Crystal; Space group; Method; Heat of formation [eV/atom]
Zn3SiSb2Te2; P-4m2; r2SCAN+rVV10; -0.24
CaZn9O10; Cm; r2SCAN; -1.77
RbKO; Pnma; r2SCAN+rVV10; -1.17
MgZrIr₂; Fm3̄m; r2SCAN; -0.84